PBE0-D3(BJ) gives the gas-phase reaction Ru(EtCp)(dmpd) + H2 → Ru(EtCp)H + Hdmpd (dmpd: 2,4-dimethylpentadienyl) a transition-state imaginary wavenumber (magnitude) of 1603 1/cm, a d(H-H) of the breaking bond in the transition state of 1.025 angstrom, a Ru-C distance of the breaking bond at the TS of 3.434 angstrom, a transition-state C-H bond length (bond being formed) of 1.461 angstrom and a transition-state Ru-H bond length (bond being formed) of 1.714 angstrom.
PBE0-D3(BJ) predicts that the gas-phase reaction vtms → SiH(CH3)3 + C2H2 (vtms: vinyltrimethylsilane, SiC5H12) has a ν_imag of the transition state (magnitude) of 409 1/cm, a length of the breaking C-H bond in the transition state of 1.281 angstrom, a length of the breaking Si-C bond in the transition state of 3.042 angstrom and a forming Si-H bond distance at the TS of 1.647 angstrom.